Simulation summary

[r²SCAN ΔSCF on r²SCAN+rVV10 geometries] NH2- and NH-covered beta-phase Si3N4(0001) (6.0 and 6.0 per nm², respectively), surface N atom (bonded to H and Si, and to Si of the adsorbate; donating an H bond to N; level with the adsorbate-free surface's top heavy atom) beside the adsorbed product of the step N-SiH3* + H → N-SiH2* + H2 (earlier: SiH3(NiPr2) binds at N-H and loses NiPr2 as HNiPr2), coverage 0.67 per nm² (remark: its lab check passed, but had no case like this; the product may have lower forms): E_B(N 1s) (adsorbate-free surface E_vac = 0, calibrated to one experimental line) = 401.55 eV, N 1s BE shift from the substrate signal = 1.13 eV, initial-state term of ΔE_B(N 1s) relative to the substrate line = 0.81 eV, final-state component of the N 1s CLS (referenced to the substrate line) = 0.32 eV